First-principles data

F loss from C2F2⁺ to give C2F⁺ in the gas phase, parent molecule: difluoroacetylene
functional: ωB97M-V//ωB97X-D3(BJ)
remark: not checked against measurements
dissociation energy at 0 K: 5.50 eV

gas-phase dissociation IrCp(NMe3)⁺ (rearranged) → IrCp + NMe3⁺
functional: ωB97M-V//ωB97X-D3(BJ)
remark: not checked against measurements
dissociation energy at 0 K: 4.22 eV

the gas-phase dissociation MnMe(CO)2⁻ → MnMe(CO)⁻ + CO
functional: ωB97M-V//ωB97X-D3(BJ)
remark: not checked against measurements; spin-contaminated
dissociation energy at 0 K: 0.96 eV

reaction TiH2Cl2⁺(g, rearranged) → TiH2Cl(g) + Cl⁺(g)
functional: ωB97M-V//ωB97X-D3(BJ)
remark: not checked against measurements
dissociation energy at 0 K: 9.37 eV